Computed values

Crystal  Symmetry  Case  Theory  Remark  Result
surface step Hf(CH3O)* + H* → Hf* + CH3OH* on Si-terminated HfSi(210) (axes b < c < a)  -  -  optB88-vdW//rev-vdW-DF2  this method puts whole depositions too far uphill  ΔE_r (each adsorbed species calculated separately) 1.63 eV
SiC (4H polytype, (000-1) surface, each top C singly H-terminated)  -  etch step (*Si)3CH + NF2(g) → (*Si)3C• + NHF2(g) (NF2• taking H), 0.98 nm² supercell  transition-state theory on HSE06-D3(BJ)//r²SCAN+rVV10 with a ωB97M-V cluster correction  r2SCAN+rVV10 missed its lab check on barriers; its electronic state is in doubt; on the hexagonally stacked one of this polytype's two terraces; semilocal DFT tends to lower or remove radicals' barriers; the products lie above the transition state  log10 of the rate constant in s⁻¹ for reaction from the adsorbed state at 25 °C -4.2
AlI3 adsorbed on Al-terminated θ-CuAl2(001) precovered with 2.2 dmap per nm²  -  1.83 nm² cell, dmap: 1-dimethylamino-2-propoxide  optB88-vdW//rev-vdW-DF2  the same calculation in rev-vdW-DF2 missed its lab check on clean surfaces; the surface itself rearranges  adsorption energy (negative values indicate binding) -2.30 eV
gaseous LiCl  -  name: lithium chloride  binary-encounter-Bethe (BEB) theory on G0W0 levels//ωB97X-D3(BJ)  not checked against measurements  electron ionization (EI) cross-section peak energy 54 eV
gallium(III) phosphide  -  palladium atom occupying a gallium lattice site, total spin moment of 3 μB in the 0 charge state and 2 μB in the -1 charge state  DFT (r2SCAN)  the spin is unsure; such values missed their lab check  PL band width W(0 K) for electron capture by the 0 state 0.12 eV; luminescence band width at 0 K for capture of a hole by the defect with charge -1 0.14 eV
As on Si's site with added H near the interface of SiO2 on Si0.75Ge0.25(001) strained to Si  -  within Si0.75Ge0.25, 3.5 Å from interface no. 1  hybrid DFT (HSE06)  one site in one model; one charge is only metastable; the passivant doesn't stay bonded at the defect; its depth differs with its charge; this method missed its lab check  E_t − E_v (+1/0), Si0.75Ge0.25 -0.06 eV
reaction Al(N(CH3)2)2Cl* → Al(N(CH3)2)2* + Cl* on Al/Cu-terminated η2-CuAl(001) (axes b < c < a)  -  -  harmonic transition-state theory on RPBE//rev-vdW-DF2  -  log10 of the forward rate constant in s⁻¹ at 200 °C 3.7; log10 of the forward rate constant in s⁻¹ at 300 °C 5.4; log10 of the forward rate constant in s⁻¹ at 400 °C 6.6; log10(k_rev/s⁻¹) at 300 °C, per site at unit coverages 5.6; log10 of the reaction probability per incident gas molecule at 300 °C -1.4
O vacancy with added F near the amorphous La2O3/amorphous SiO2 interface  -  at a depth of 0.5 Å in amorphous La2O3 from interface 1  DFT (r2SCAN)  one site in one model; not checked against measurements  F dissociation energy to interstitial F 4.8 Å into a-SiO2, E_F at mid-gap of a-La2O3 2.90 eV
gas-phase reaction Fe(triaz)3 → Fe(triaz)2 + triaz  -  triaz: 1,3-diisopropyltriazenido  ωB97M-V//PBE0-D3(BJ)  not checked against measurements; the functionals disagree widely; a ground state's spin is unsure  free energy change ΔG for the reaction at 700 K, 1 bar -20 kJ mol⁻¹
amorphous In-Ga-Zn oxide (In:Ga:Zn = 4:1:1)  -  O atom (bonded to 1 In, 1 Ga and 1 Zn; 3.36 Å from the defect) at an O vacancy (charge 0; the missing O was bonded to 3 In and 1 Zn; nearest metals In at 1.9 Å, In at 2.2 Å, Zn at 2.5 Å, In at 2.6 Å and Ga at 3.2 Å)  LAK on r²SCAN geometries  such values missed their lab check; a learned potential made the glass  nuclear quadrupole coupling constant C_Q of ¹⁷O 4.36 MHz
niobium metal  Im-3m  sheared along [1-10] on (110), cell otherwise free to relax  RPBE  past the first instability in r2SCAN  shear component of the Cauchy stress at an imposed shear strain of 7% 3.14 GPa; shear component of the Cauchy stress at an imposed shear strain of 10.5% 4.87 GPa; shear component of the Cauchy stress at an imposed shear strain of 14% 6.72 GPa; shear component of the Cauchy stress at an imposed shear strain of 17.5% 8.13 GPa; shear component of the Cauchy stress at an imposed shear strain of 21% 8.71 GPa; shear component of the Cauchy stress at an imposed shear strain of 22.8% 8.57 GPa
amorphous In-Ga oxide (In:Ga = 1:1)  -  O atom (of a hydroxyl; neighbours Ga at 1.88 Å (which has 4 O), In at 2.12 Å (6 O); H at 0.994 Å; 0.99 Å from the defect) at interstitial H (charge +1; as a hydroxyl; nearest metals Ga at 2.5 Å, In at 2.7 Å, In at 2.7 Å, Ga at 2.8 Å and In at 3.1 Å)  LAK ΔSCF on r²SCAN geometries  a learned potential made the glass; without the cell's charged background, about 0.2 eV higher per unit of positive charge  O 1s BE shift vs. mean O BE of the defect-free film 1.04 eV
unsupported 6-cation-layer slab model of the rutile (P42/mnm) TiO2 (110) surface  -  unpassivated slab, 2×1 in-plane supercell, 2 Al in place of Ti and 1 missing O per 38 Å², dopants in the second cation plane  r²SCAN+rVV10  not checked against measurements  average bond-vector change from doping in cation layer 1, counting from the doped side 0.09 angstrom; average bond-vector change from doping in cation layer 2, counting from the doped side 0.54 angstrom; average bond-vector change from doping in cation layer 3, counting from the doped side 0.08 angstrom; average bond-vector change from doping in cation layer 4, counting from the doped side 0.03 angstrom; average bond-vector change from doping in cation layer 5, counting from the doped side 0.01 angstrom; average bond-vector change from doping in cation layer 6, counting from the doped side 0.00 angstrom
acid hydrolysis of the Si–Br bond in Si(SiH3)3–Br (a cluster model of halogen-etched silicon) by H3O⁺ in aqueous solution  -  with 6 extra explicit water molecules and 1 M etchant, via an associative route  ωB97M-V/SMD//B3LYP-D4  this method missed its lab check; probably too high, as the hydronium must stay beside the bond  gas-phase ΔE_el part of the activation Gibbs energy at 25 °C 139.1 kJ mol⁻¹; implicit solvation contribution to the free energy barrier at 25 °C -167.1 kJ mol⁻¹; zero-point energy contribution to the Gibbs free energy of activation at 25 °C 5.4 kJ mol⁻¹; thermal enthalpy contribution to ΔG‡ at 25 °C -3.3 kJ mol⁻¹; −TΔS contribution to ΔG‡ at 25 °C 62.5 kJ mol⁻¹
B3-type Al0.67Sc0.33N with cation-site occupancies of 8.33% Ca and 8.33% Si  -  unstressed, disorder represented by a single Al24Sc16Si4Ca4N48 quasirandom cell  r²SCAN+rVV10  -  effective CN of Si 3.9; average length of bonds to Si 1.782 angstrom; effective CN of N 3.5; average length of bonds to N 1.940 angstrom
short-circuited WN(0001)/HfO2(001)/WN(0001) capacitor with a polar Pca2_1 film and W-terminated electrodes  -  8-cation-layer monodomain film, abrupt interfaces, NiAs-type WN electrodes strained to match, cubic fluorite as the polarization reference  LDA on r²SCAN+rVV10 geometries  the same calculation in r2SCAN+rVV10 missed its lab check; the electrode is strained by up to 6.7%; includes any change in the interface's bonding  electron barrier with polarization pointing away from the electrode minus that with it pointing toward the electrode -0.48 eV
the gas-phase ligand exchange AlF3 + Al(N(CH3)2)3 → Al(N(CH3)2)F2 + Al(N(CH3)2)2F  -  -  PBE0-D3(BJ)//ωB97X-D3(BJ)  not checked against measurements  H(products) − H(reactants) at 298 K -25.9 kJ mol⁻¹
SiH3(NMe2) adsorbed on Ge(110), with one H on each top Ge atom  -  intact molecule, surface coverage 0.74 nm^-2  ωB97M-V//r²SCAN+rVV10  not checked against measurements  E_ads (negative for stable adsorption) -0.42 eV
diamond cubic Si  Fd-3m  Zn on Si's site next to interstitial Cr, charge -1, spin 5/2, about C3v symmetry, nucleus: Zn with 4 Si at 2.28 to 2.45 Å and 1 Cr at 2.48 Å, part of the defect, 2.48 Å from the atom with the most spin  r²SCAN on HSE06 geometries  the isotropic part lacks core polarization  isotropic part of the zinc-67 hyperfine coupling -1.25 MHz; axial hyperfine parameter b(⁶⁷Zn) (where A∥ = a + 2b) -0.11 MHz
HfO2 on SiO2 on Si(110)  -  Si dangling bond (backed by three Si, a centre of the Pb family) near the interface, 0.8 Å into the Si from interface 4, the lower (110) face of Si against SiO2, total charge 0, reaction: Si• + H2 → Si-H + H  HISS  one path at one site in one model; the same calculation in HSE06 missed its lab check  ΔE_rxn (separated reactants → separated products) 1.11 eV
amorphous phase of In-Ga-Zn-O with 1:3:6 cation stoichiometry  -  O vacancy holding one H (charge 0; with one electron trapped on metals)  HSE06 on r²SCAN geometries  not checked against measurements; a learned potential made the glass; such forms are almost never the stable ones; some sites may ionize in a larger cell  standard deviation σ of the entire electron paramagnetic resonance spectrum due to indium, gallium and hydrogen hyperfine splittings, mean of 28 sites 140.9 mT; σ of the entire EPR pattern (In, Ga and H hfs), min of 28 sites 2.7 mT; maximum standard deviation of the full EPR spectrum due to In, Ga and H hyperfine coupling among 28 sites 719.4 mT; standard deviation (1σ) across 28 sites of the overall rms ESR linewidth from In, Ga and H hyperfine coupling 198.3 mT
hexagonal lanthana  P-3m1  boron atom occupying a lanthanum lattice site  hybrid DFT (HSE06)  this charge state isn't settled  nearest-neighbor B-O distance (charge state 0) 1.39 angstrom; B dopant offset from the lattice site at q = 0 1.36 angstrom; nearest-neighbor B-O distance (charge state -1) 1.38 angstrom; B dopant offset from the lattice site at q = -1 1.32 angstrom; nearest-neighbor B-O distance (charge state -4) 1.33 angstrom; B dopant offset from the lattice site at q = -4 1.71 angstrom
a-Al2O3/a-In3GaZn2O8 stack  -  O atom (bonded to 1 H at 1.00 Å, 2 In at 2.18 to 2.30 Å and 1 Al at 2.23 Å; bonded to the added H and Al; 6.7 Å into the amorphous In3GaZn2O8 from the interface) at Al on In's site with added H (charge +1; 6.9 Å into the amorphous In3GaZn2O8 from the interface) in a stack  PBEsol ΔSCF on HSE06 geometries  atoms' shifts narrowly missed their lab check; one small model of the interface  O 1s XPS peak shift toward higher binding energy from the average position inside the amorphous In3GaZn2O8 before the defect is introduced 1.35 eV; initial-state term of the O 1s XPS chemical shift, measured from the mean peak position within the amorphous In3GaZn2O8 layer of the model without the defect 0.82 eV; O 1s CLS, screening part (ref. mean line inside defect-free a-In3GaZn2O8) 0.53 eV
quartz (silicon dioxide)  P3221  complex formed by the hydrogen interstitial and a nitrogen atom occupying an oxygen lattice site, N↑ − N↓ equivalent to 1 μB at q = -1 and 0 μB at q = -2, higher-lying local minimum at q = -2  DFT (r2SCAN)  one charge is never the lowest (negative U); the pair isn't bound at some charges; such values missed their lab check  E_rel (q = -1, from the q = -2 geometry) 2.18 eV
m-hafnia  -  complex formed by an yttrium atom occupying a hafnium lattice site and a tantalum atom occupying a hafnium lattice site, charge -1, spin 1/2, about C1 symmetry, nucleus: Ta with 7 O at 2.00 to 2.24 Å, part of the defect and with the most spin  PBEsol on HSE06 geometries  -  ∫(ρ↑ − ρ↓) dV over the atom's Voronoi cell 0.545 electrons
IGZO  P2/m  rhenium atom occupying a gallium lattice site, Ga and Zn ordered in rows, charge +1, spin 3/2, about C1 symmetry, nucleus: In with 6 O at 2.13 to 2.25 Å, 3.7 Å from the atom with the most spin  PBEsol on HSE06 geometries  -  ∫(ρ↑ − ρ↓) dV over the atom's Voronoi cell 0.010 electrons
In-Ga-O in the amorphous phase (In:Ga at. ratio 3:1)  -  O atom (neighbours Ga at 1.85 Å (which has 5 O), In at 2.11 Å (6 O), In at 2.21 Å (7 O), In at 2.26 Å (5 O)), pristine, quenched model 8, 1 eV broadening, energies calibrated against the measured ZnO peak  LAK with a full core hole on r²SCAN geometries  not checked against measurements; a learned potential made the glass  O K-edge σ_abs at peak 1 of 3 1.12 Mb; O K-edge absorption cross section at the 2nd of 3 peaks 0.84 Mb; oxygen K-edge X-ray absorption cross section at peak 3 of 3 0.63 Mb
isolated slab with 6 metal-atom layers built from bulk P21/c HfO2 in the (001) orientation  -  2×1 in-plane supercell, bare slab, 1 Nb replacing Hf plus 1 N replacing O in a 53 Å² cell, dopants in the topmost cation layer  r²SCAN+rVV10  this method missed its lab check  E_seg (vs. film center, < 0 favorable) -0.752 eV per Nb
PtAl2  Fm-3m  fluorite-type structure, in biaxial tension in (111), equal strains in the plane, free along its normal  DFT (r2SCAN)  -  separation r(Al–Al) of the neighboring atoms pulled apart most when biaxially strained by 0% 2.949 angstrom; separation r(Al–Al) of the neighboring atoms pulled apart most when biaxially strained by 0.8% 2.976 angstrom; separation r(Al–Al) of the neighboring atoms pulled apart most when biaxially strained by 2% 3.017 angstrom; separation r(Al–Al) of the neighboring atoms pulled apart most when biaxially strained by 4% 3.083 angstrom; separation r(Al–Al) of the neighboring atoms pulled apart most when biaxially strained by 6% 3.146 angstrom
wurtzite AlN  P63mc  Sb on N's site, charge -1, spin 1/2, about Cs symmetry, nucleus: Al with 3 N at 1.92 to 1.93 Å, 1 Sb at 2.41 Å and 2 Al at 2.61 to 2.63 Å, with the most spin  hybrid DFT (HSE06)  the isotropic part lacks core polarization  ²⁷Al principal hyperfine constant A_ii (smallest in magnitude) 292 MHz; intermediate-magnitude principal value of the ²⁷Al hyperfine tensor 292 MHz; principal ²⁷Al hyperfine coupling of largest magnitude 382 MHz
isolated slab with 8 metal-atom layers built from bulk ferroelectric Pca21 ZrO2 in the (101) orientation  -  polarization along c, H2O adsorbed on both sides, 2 per side per 37 Å² surface cell  r²SCAN+rVV10  not checked against measurements; the bare film is only metastable; it may have no barrier to the lower form; sensitive to the arrangement of H; only metastable  ionisation energy minus that of the adsorbate-free film (taken from the bulk valence band edge, mean of both sides) -0.84 eV
ZrO2:Sn (Pca2₁, Sn on 6.25% of cation sites)  -  coherent with the (001) plane of the polar phase at 0% biaxial strain, in its own most stable orientation, one SQS supercell (Zr30Sn2O64)  DFT (r2SCAN)  not checked against measurements  energy difference from the polar Pca2_1 film, E − E_film(Pca2_1) 0.0 meV per formula unit